formula  system  functional  remark  result
gas-phase ion-pair formation e⁻ + MoCpBr2 → MoCpBr⁺ + Br⁻ + e⁻  -  CCSD(T)//ωB97X-D3(BJ)  not checked against measurements  thermodynamic threshold energy at 0 K 6.63 eV
indium zinc oxide (amorphous, 2 In per 1 Zn)  O atom (neighbours Zn at 2.12 Å (which has 4 O), In at 2.12 Å (6 O), In at 2.19 Å (6 O), In at 2.30 Å (6 O)), defect-free, quenched sample 6  r2SCAN  not checked against measurements; a learned potential made the glass  O 1s XPS binding energy shift (initial-state approximation) referenced to the mean of all O sites in the defect-free film -0.15 eV